At the r2SCAN+rVV10 with HSE06 band edges level, SrFI on GaTe (remark: this method failed a lab check: barrier for holes) shows a VBO (GaTe relative to SrFI) of 1.60 eV.

At the r2SCAN+rVV10 level, tetragonal TlInTe2(100)/cubic InP(111)B shows a work per unit area to separate the interface into two free surfaces of 0.572 J/m2, a minimum interfacial distance of 2.49 Å and an interface dipole potential of -0.211 eV.